Computed values

When tetragonal IrPtSc2 (P4/mmm) is calculated with DFT (PBEsol), the bulk modulus is 166 GPa.
We ran DFT (PBEsol) on La3Cu (P4/mmm) and found that its bulk modulus is 33 GPa.
When monoclinic MgO4Os (P2/c) is calculated with MACE-MPA-0 (machine-learned potential), the bulk modulus is 114 GPa.
We ran PET-OMAD-S (machine-learned potential) on orthorhombic Ag2GeHgSe2Te2 (Fmm2) and found that its bulk modulus is 48 GPa.
We ran DFT (PBEsol) on trigonal GeSeZn (P3m1) and found that its bulk modulus is 64 GPa.
We ran PET-OMat-S (machine-learned potential) on monoclinic AlCu4Ti2W (P2_1/m) and found that its bulk modulus is 137 GPa.
When tetragonal Ga2Se5 (I4/m) is calculated with PET-MAD-S 1.6 (machine-learned potential), the bulk modulus is 25 GPa.
We ran DFT (PBEsol) on monoclinic AsSb3Sc6Se2 (C2/m) and found that its bulk modulus is 80 GPa.
When tetragonal Cu7GaSi2 (I4/mmm) is calculated with MACE-MPA-0 (machine-learned potential), the bulk modulus is 112 GPa.
When tetragonal NiRh4 (I4/m) is calculated with SevenNet-l3i5 (machine-learned potential), the bulk modulus is 261 GPa.
We ran SevenNet-l3i5 (machine-learned potential) on tetragonal Ag2CaGeSi (I4mm) and found that its bulk modulus is 71 GPa.
When orthorhombic AuCaGa (Imm2) is calculated with PET-OMat-S (machine-learned potential), the bulk modulus is 59 GPa.
When rhombohedral C3Si4Sn (R3m) is calculated with PET-OMat-S (machine-learned potential), the bulk modulus is 134 GPa.
When tetragonal Cu8Ru (I4/mmm) is calculated with DFT (PBEsol), the bulk modulus is 182 GPa.
When tetragonal AuGeP2 (I-42d) is calculated with DFT (PBEsol), the bulk modulus is 90 GPa.
We ran BEEF-vdW on tetragonal CsKMg2Sb2 (P4mm) and found that its bulk modulus is 17 GPa.
We ran MACE-MPA-0 (machine-learned potential) on ZrTa7Co2Ni2 (Cmm2) and found that its bulk modulus is 225 GPa.
We ran MACE-MPA-0 (machine-learned potential) on rhombohedral Ir2NiPd (R-3m) and found that its bulk modulus is 286 GPa.
When CsCl-type AlY is calculated with DFT (PBEsol), the bulk modulus is 68 GPa.
When Sr6ZrO8 (Fm-3m) is calculated with DFT (PBEsol), the bulk modulus is 93 GPa.
We ran DFT (PBEsol) on monoclinic N6TaTi5 (C2/m) and found that its bulk modulus is 308 GPa.
When monoclinic Cu4HfSe6Zr (Pm) is calculated with PET-OMat-S+D3(BJ) (machine-learned potential), the bulk modulus is 42 GPa.
When tetragonal FeLaRuSi2 (I-4m2) is calculated with MACE-MPA-0 (machine-learned potential), the bulk modulus is 120 GPa.
We ran DFT (PBEsol) on BaEu3H4Cl4 (I4mm) and found that its bulk modulus is 44 GPa.